Simulation summary

With HLE17, we obtain for TaMoReSe6 [Cm, No. 8] ([001]–[010] shear strain: +0.75%) a calculated smallest direct gap of 0.904 eV. Calculations on InAl3S4 [P63mc, No. 186] (+2% biaxial strain parallel to (0001)) with HSE06+D3 yield a calculated smallest direct gap of 2.822 eV, an energy relative to the unstrained cell of 7.136 meV/atom and a mean in-plane stress, positive in tension of 2.415 GPa. With HSE06+D3, we obtain for CuCN (cuprous cyanide) [R3m, No. 160] (remark: doubtful: it relaxed to a cell whose proportions differ from the given one's by over 8%) a calculated smallest direct gap of 4.420 eV, a hole mass (harmonic mean over directions) of 2.470 m_e, an elastic constant C11 of 8.39 GPa, an elastic constant C12 of 2.00 GPa, an elastic constant C13 of 5.51 GPa and an elastic constant C33 of 485.2 GPa. Calculations on Ga2B3N5 [Cm, No. 8] (-0.75% biaxial strain parallel to (010)) with DFT (PBEsol) yield a calculated smallest direct gap of 3.680 eV. Calculations on 27H-silicon carbide (-0.5% uniaxial deformation along [11-20]) with DD-RSH-CAM yield a calculated smallest direct gap of 4.264 eV. As measured, unstrained SiC (cubic, F-43m) has a smallest direct gap of 6.0 eV (300 K). Calculations on Ga3Al3P4N2 [P3m1, No. 156] with PBE0 yield a calculated smallest direct gap of 1.385 eV. Calculations on Pb5MgSe3Te3 [P3m1, No. 156] (-1.5% biaxial strain parallel to (11-20)) with DFT-LDA yield a calculated smallest direct gap of 0.614 eV. With hybrid DFT (HSE06), we obtain for chalcopyrite silver indium telluride a calculated smallest direct gap of 0.986 eV. When it is measured, the smallest direct gap is 1.12 eV (300 K, absorption). With DSH, we obtain for C8H6N2S6 [P21/c, No. 14] (at p = 0.5 GPa) a calculated smallest direct gap of 1.802 eV. Calculations on Ba2HfOS3 [Immm] (+1% biaxial strain in the (001) plane, other dimensions held) with hybrid DFT (HSE06) yield a calculated smallest direct gap of 2.664 eV, an energy relative to the unstrained cell of 2.878 meV/atom and a mean in-plane stress, positive in tension of 2.059 GPa. With WC, we obtain for a 2D sheet of Sn2SSe (+1.5% in-plane biaxial strain) a calculated smallest direct gap of 1.038 eV. With hybrid DFT (HSE06), we obtain for Bi2TeO6 [Cmce] (-2% biaxial strain in the (100) plane) a calculated smallest direct gap of 2.897 eV. Calculations on TiO2 (titania) [Fd-3m, No. 227] with hybrid DFT (HSE06) yield a calculated smallest direct gap of 4.867 eV. In the lab, TiO2 (anatase, I41/amd) shows a smallest direct gap of 3.5 eV. Calculations on ZrTeF2 [Pmmn, No. 59] with B1WC yield a calculated smallest direct gap of 1.257 eV and a median energy of the optical transitions of 4.290 eV. Calculations on KGaSnS4 [I-4, No. 82] with DFT (r2SCAN) yield a calculated smallest direct gap of 2.955 eV. Experiment gives KGaSnS4 (cubic, Pa-3) a band gap of 2.1 eV. Calculations on C18H22Al2O4Se2 [P-1] with DD-r²SCANH yield a calculated smallest direct gap of 6.769 eV. Calculations on K4NaLiB2P4 [Cm] with r²SCAN+rVV10 yield a calculated smallest direct gap of 2.244 eV. Calculations on AlI2Br [C2/m, No. 12] with DFT-LDA yield a calculated smallest direct gap of 2.997 eV. With AM05, we obtain for SnO2 (stannic oxide) [I4/m, No. 87] a calculated smallest direct gap of 1.989 eV. Experiment gives SnO2 (P42/mnm) a band gap of 3.5 eV (n-type electrode). Calculations on YS2 [P21/c] with DFT (PBEsol) (remark: doubtful: the gap is so narrow that the bands may be crossed or inverted) yield a calculated smallest direct gap of 0.851 eV. With DFT (r2SCAN), we obtain for Ge6SnSi3C6 [Pm] a calculated smallest direct gap of 0.531 eV. Calculations on W3Se4STe [Cm, No. 8] (at p = 2 GPa) with rev-vdW-DF2 yield a calculated smallest direct gap of 1.449 eV. With vdW-DF-cx, we obtain for TiSnS2Se2 [P-3m1, No. 164] a calculated smallest direct gap of 0.291 eV. Calculations on TiSiO4 (titanium orthosilicate) [I41/a, No. 88] (uniaxial [110] strain of +4.5%, laterally clamped) with GW (G0W0@r²SCAN) yield a calculated smallest direct gap of 3.862 eV. Calculations on InSiTe3 [P-31m] with HSE06+D3(BJ) yield a calculated smallest direct gap of 1.279 eV and a median energy of the optical transitions of 4.023 eV. With evGW0@PBEsol, we obtain for Ba4Zn2PNAs2 [Pm, No. 6] (-1.5% (001) biaxial strain, out-of-plane dimension fixed) a calculated smallest direct gap of 1.048 eV. Calculations on Cs2PdTeO6 [P-3m1, No. 164] with hybrid DFT (HSE06) yield a calculated smallest direct gap of 4.133 eV. With DFT-LDA, we obtain for Ca8Bi3PO2 [Amm2, No. 38] a calculated smallest direct gap of 1.221 eV. With hybrid DFT (HSE06), we obtain for CsBaP [F-43m, No. 216] a calculated smallest direct gap of 1.694 eV and a median energy of the optical transitions of 4.309 eV. With evGW0@r²SCAN, we obtain for Ge2H7NS [Cc, No. 9] a calculated smallest direct gap of 5.075 eV. Calculations on Y4SiO8 [C2/m] with HSE06@PBE yield a calculated smallest direct gap of 5.282 eV. With hybrid DFT (HSE06), we obtain for BiAs2GaSe2Te4 [Pm] a calculated smallest direct gap of 0.365 eV.